## bare TiN(100) versus amorphous Si3N4 with 4.3 NH2 and 4.3 NH per nm², initial uptake of tricarbonyl(1,3-cyclohexadiene)ruthenium after the inhibitor butanethiol (100 Pa; a full layer wherever it stays), precursor at 10 Pa
transition-state theory on optB88-vdW//r2SCAN+rVV10 (no better than guessing on published processes) results
remark: r2SCAN+rVV10 missed its lab check on sticking probabilities; first steps on ideal surfaces, not a film's selectivity; one patch of a glass that a learned potential made; the slab has a lower form; this approach missed its lab check on selectivity; uptake on TiN(100) is rough
base-10 logarithm of the TiN(100)-to-Si3N4 uptake rate ratio at 150 °C: -51.8
base-10 logarithm of the TiN(100)-to-Si3N4 uptake rate ratio at 250 °C: -42.1
base-10 logarithm of the TiN(100)-to-Si3N4 uptake rate ratio at 350 °C: -35.5

## W, cell and coordinates from the r²SCAN meta-GGA
r2SCAN with spin–orbit coupling + Boltzmann transport with a constant mean free path results
remark: the same calculation in r2SCAN missed its lab check; the mean Hall coefficient's sign depends on the scattering that is assumed
ordinary low-field Hall coefficient RH at 295 K (negative for electrons): 0.051 ×10⁻¹⁰ m³/C

## amorphous indium-gallium oxide (1:1 In:Ga), O atom (bonded to 1 In and 2 Ga; 3.88 Å from the defect) at interstitial H (charge +1; as a hydroxyl; nearest metals Ga at 2.4 Å, In at 2.7 Å, Ga at 2.8 Å, In at 2.9 Å and In at 3.1 Å)
LAK on r2SCAN geometries results
remark: such values missed their lab check; a learned potential made the glass; includes a lasting rearrangement of the glass
¹⁷O C_Q: 5.77 MHz

## RhCl(CO)2* → RhCl(CO)* + CO* on Si-terminated RhSi(011) (MnP-type, b < a < c)
harmonic transition-state theory on r2SCAN+rVV10//rev-vdW-DF2 results
remark: the same calculation in rev-vdW-DF2 missed its lab check on barriers; it probably has a faster way to split; DFT didn't follow the whole path
log10 of the forward rate coefficient in s⁻¹ at 200 °C: 7.5
log10 of the forward rate coefficient in s⁻¹ at 300 °C: 8.5
log10 of the forward rate coefficient in s⁻¹ at 400 °C: 9.3
log10 of the reverse rate coefficient in s⁻¹ per surface site at 300 °C, for unit coverages of the reacting species: 10.0
log10 of the probability of reaction per surface impingement from the gas at 300 °C: 0.0